Calculated properties

Within r2SCAN with semicore states, an O atom (bonded to 1 In and 2 Zn at 1.89 to 2.05 Å) in amorphous indium gallium zinc oxide with an atomic ratio of In:Ga:Zn = 1:3:6 (quenched, defect-free, sample ID 4) (remark: such values missed their lab check; a learned potential made the glass; the sign means little, as η is near 1) is found to have a C_Q(¹⁷O) of -3.72 MHz.